Simulation summary

Cu5FBr4 (I4/mmm), at 6 GPa by DFT (r2SCAN) (remark: doubtful) → lattice constant c 4.997 Å, shortest distance from Br to its first shell of neighbours 2.430 Å
Sc2GeHfO7 (Cm), +2% biaxial strain in the (001) plane, other dimensions held by revTPSS → theoretical smallest direct gap 4.447 eV